Computed values

Si dangling bond backed by two C and one N near the nitrided SiO2/4H-SiC(11-20) interface, 0.6 Å into the 4H-SiC from interface 2, total charge -1, reaction: Si-H → bare Si + H in a nearby bond
functional: HISS
remark: one path at one site in one model; the bonds that change differ from those named; the same calculation in HSE06 missed its lab check
energy of the transition state relative to the final state: 0.33 eV

Si_2O≡Si dangling bond near the Si(001)/SiO2 interface, 1.2 Å into the Si from interface 1, total charge 0, reaction: Si• + H2O → Si-OH + H
functional: HISS
remark: one path at one site in one model; the released atom ends up bonded, not free; an end point may not be fully relaxed; more than one step, with one saddle converged; not checked against measurements
energy of the transition state relative to the final state: 1.38 eV

near-interface As dangling bond backed by Al, Ga and In (one each) in an Al2O3 on As-terminated In0.5Ga0.5As(001) stack, 1.0 Å into the In0.5Ga0.5As from interface 2, the lower As-terminated (001) face of In0.5Ga0.5As against Al2O3, total charge +1, reaction: As-H + H on an anion → bare As + H2
functional: HISS
remark: one path at one site in one model; the bonds that change differ from those named; an end point may not be fully relaxed; more than one step, with one saddle converged; a lower spin state wasn't relaxed; not checked against measurements
energy of the transition state relative to the final state: 0.69 eV

S vacancy near the interface of amorphous HfO2 on monolayer MoS2, 1.5 Å into the monolayer MoS2 from interface 1, total charge +1, reaction: H in the S vacancy → the vacancy + H on a nearby anion
functional: r2SCAN+rVV10
remark: one path at one site in one model; the products have a lower arrangement; not checked against measurements
energy of the transition state relative to the final state: 2.63 eV
ΔE = E_final − E_initial: -1.12 eV

Si0.5Ge0.5(100)(2×1) with one H per dimer atom, etch step (*Ge)2SiF2 + HF(g) + H2O(g) → (*Ge)SiF3 + *GeH + H2O(g) (HF breaking the Si-Ge back bond, with H2O as the proton's relay; once the site has reacted with 1 HF), one Si at the site coordinated before the step to F at 1.60 and 1.60 Å and Ge at 2.37 and 2.37 Å, 1.22 nm² simulation cell
functional: r2SCAN+rVV10
remark: this method missed its lab check on barriers; a higher saddle may lie on the way; one random arrangement of the alloy; the saddle covers only a later part of the step; the saddle covers only part of the step
reverse barrier from the adsorbed products: 1.44 eV

hydroxylated α-Al2O3(0001), with 15.3 bridging OH per nm², reaction O-H* + O-SiH2(NHtBu)* → (O)2SiH2* + tBuNH2 (later ligand exchange; following O-H* + SiH2(NHtBu)2 → O-SiH2(NHtBu)* + tBuNH2; the grafted Si is bonded to one O of the surface), 1.37 nm² cell
functional: RPBE//r2SCAN+rVV10
remark: r2SCAN+rVV10 missed its lab check on barriers; a higher saddle may lie on the way; the by-product is still bonded
reverse barrier from the adsorbed products: 0.40 eV

a-SiO2 surface, OH coverage 4.1 nm⁻², reaction O-SiH(NMe2)2* → O-SiH(NMeCH2)* + HNMe2 (hydrogen transfer between ligands; following O-H* + SiH(NMe2)3 → O-SiH(NMe2)2* + HNMe2; the grafted Si is bonded to one O of the surface), 1.45 nm² surface cell
functional: HSE06-D3(BJ)//r2SCAN+rVV10
remark: not checked against measurements; one patch of a glass that a learned potential made; other bonds change too
reverse barrier from the adsorbed products: 1.07 eV
overall energy barrier including desorption (largest rise from any state to a later one): 2.91 eV

H/Si(001)-(2×1), H-covered everywhere but the reaction site, reaction AsH2* + H* → AsH* + H2(g) (elimination from an adsorbed fragment; the group's H leaves with the other site's H) at neighbouring atoms of two dimers in one row (Si-AsH2 and Si-H), 2.36 nm² surface cell
functional: HSE06-D3(BJ)//r2SCAN+rVV10
remark: not checked against measurements; a spin crossing wasn't calculated; its electronic state is in doubt; the path's product lies well above the lowest; the saddle may be that of another motion
reverse barrier from the adsorbed products: 0.04 eV

V_O near the a-HfO2/a-InGaZn4O7 interface, 2.9 Å into the amorphous InGaZn4O7 from interface 2, total charge +2, reaction: H in the O vacancy + H on a nearby anion → the vacancy + H2
functional: r2SCAN meta-GGA
remark: one path at one site in one model; not checked against measurements
energy of the transition state relative to the final state: 0.09 eV

V_O near the a-HfO2/a-InGa3Zn2O8 interface, 1.0 Å into the amorphous HfO2 from interface 1, total charge +1, reaction: H in the O vacancy → the vacancy + H on a nearby anion
functional: r2SCAN meta-GGA
remark: one path at one site in one model; the products have a lower arrangement; not checked against measurements
energy of the transition state relative to the final state: 0.53 eV
ΔE = E_final − E_initial: 1.97 eV

Si(001)/Si4O5N2 interface, Si dangling bond (backed by three Si, a centre of the Pb family) near the interface, 0.9 Å into the Si from interface 1, total charge +1, reaction: among the atoms of Si-H + H in a bond of the channel, a step that breaks Si-H and Si-H and forms Si-Si and H-H
functional: HISS
remark: one path at one site in one model; a more direct path may be much lower; the H2 is bound to the site; the end differs between HSE06 and r2SCAN; the same calculation in HSE06 missed its lab check
energy of the transition state relative to the final state: 0.26 eV

Si dangling bond back-bonded to two O atoms and one Si atom near the SiO2/Si0.75Ge0.25(110) interface (Si0.75Ge0.25 strained to Si), 1.4 Å into the amorphous SiO2 from interface 1, total charge -1, reaction: Si-H + H in a bond of the channel → bare Si + H2
functional: HSE06 hybrid DFT
remark: one path at one site in one model; the bonds that change differ from those named; the products have a lower arrangement; this method missed its lab check
energy of the transition state relative to the final state: 0.67 eV
ΔE = E_final − E_initial: 1.49 eV

V_O near the a-Al2O3/a-In3GaZn2O8 interface, 2.2 Å into the amorphous Al2O3 from interface 1, total charge 0, reaction: the O vacancy + H2 → 2 H on its cations
functional: r2SCAN meta-GGA
remark: one path at one site in one model; may include a change elsewhere in the stack; not checked against measurements
energy of the transition state relative to the final state: 0.28 eV

AlN(0001)-2×2, N adatom structure, H-covered, reaction SiH4(g) + H* → SiH3* + H2(g) (exchange with a surface group; the molecule's H atom bonds to the surface group's H atom, and the rest of the molecule stays on the surface) at a surface N adatom, 1.00 nm² surface cell
functional: HSE06-D3(BJ)//r2SCAN+rVV10
remark: not checked against measurements; the product isn't quite the equation's
reverse barrier from the adsorbed products: 0.09 eV

near-interfacial nitrogen vacancy in the Al2O3/Al0.25Ga0.75N(0001) system, 1.5 Å into the Al0.25Ga0.75N from interface 1, the Ga face, (0001), of Al0.25Ga0.75N against Al2O3, total charge +1, reaction: the N vacancy + H2 → 2 H on its cations
functional: HSE06 hybrid DFT
remark: one path at one site in one model; the H2 is bound to the site; not checked against measurements
energy of the transition state relative to the final state: 1.76 eV

hydroxylated monoclinic HfO2(-111) surface with terminal and bridging OH densities of 2.3 and 2.3 nm⁻², respectively, reaction O-H* + HfCp(NMe2)3 → O-Hf(C5H5)(NMe2)2* + HNMe2 (first ligand exchange), 1.31 nm² surface cell
functional: HSE06-D3(BJ)//r2SCAN+rVV10
remark: r2SCAN+rVV10 missed its lab check on barriers; a barrierless path may exist; a higher saddle may lie on the way; a lower path may exist; other bonds change too
reverse barrier from the adsorbed products: 1.14 eV